[RPBE on r2SCAN+rVV10 geometries] single Ni atom on freestanding 1H-WSe₂ monolayer with two adjacent Se column vacancies (four Se atoms missing) (remark: not checked against measurements; a trap on the path costs more to leave; assumes that the spin changes freely; leaving the opening costs more): through-sheet diffusion barrier from where the atom lands = 1.30 eV
[HSE06+rVV10 on r2SCAN+rVV10 geometries] Zn/1H-WSe₂ free-standing monolayer with one Se2 double vacancy, both Se atoms of a column removed (one Zn atom) (remark: not checked against measurements; assumes that the spin changes freely): through-sheet diffusion barrier from where the atom lands = 1.88 eV
[rev-vdW-DF2 on r2SCAN+rVV10 geometries] one Ir atom on free-standing graphene with a six-atom hole (one ring) whose 6 rim atoms are replaced by O (remark: not checked against measurements; assumes that the spin changes freely): through-sheet diffusion barrier from where the atom lands = 2.31 eV
[RPBE on rev-vdW-DF2 geometries] Cu/1H-TaS₂ free-standing monolayer with one S2 double vacancy, both S atoms of a column removed (one Cu atom) (remark: not checked against measurements): through-sheet diffusion barrier from where the atom lands = 1.21 eV
[r2SCAN+rVV10 on rev-vdW-DF2 geometries] one magnesium atom on free-standing monolayer 1H-TaS₂ with oxygen in place of one sulfur of the upper face (remark: not checked against measurements; noisy, as this method makes the sheet falsely magnetic): through-layer migration barrier for an atom landing on the upper face, relative to its landing site = 3.81 eV, through-layer migration barrier for an atom landing on the lower face, relative to its landing site = 3.51 eV
[HSE06+rVV10 on r2SCAN+rVV10 geometries] single Pt adatom on suspended graphene with a tetravacancy made by removing one C atom and its three neighbours, each of its 6 edge atoms terminated by one H (remark: not checked against measurements; an electronic state is unsure; leaving the opening costs more): through-sheet diffusion barrier from where the atom lands = 0.98 eV
[HSE06+rVV10 on r2SCAN+rVV10 geometries] one Al atom on free-standing monolayer GaSe with one Se vacancy in the upper face (remark: not checked against measurements; may not be converged; a trap on the path costs more to leave; from below, a trap on the path costs more to leave): through-layer migration barrier for an atom landing on the upper face, relative to its landing site = 1.81 eV, through-layer migration barrier for an atom landing on the lower face, relative to its landing site = 1.50 eV
[rev-vdW-DF2 on r2SCAN+rVV10 geometries] one Bi atom on free-standing monolayer h-BN with a four-atom hole (one N and its three neighbours) whose 6 rim atoms are replaced by O (remark: not checked against measurements; assumes that the spin changes freely): through-sheet diffusion barrier from where the atom lands = 2.03 eV